Calculated properties

| Formula | Space group | Functional | Remark | Mobility of holes in the c direction at 300 K [cm²/(V s)] |
|---|---|---|---|---|
| InNH₂ | P3m1 | PBEsol on HSE06 bands with spin–orbit coupling | doubtful | 0.206 |
| Al4N3P | I-42m | PBEsol on HSE06 bands with spin–orbit coupling | doubtful | 114.5 |